Simulation summary

[DFT-r2SCAN] Zr2Ag3Au2 [Cmmm]: states at the Fermi level = 0.62 per eV per atom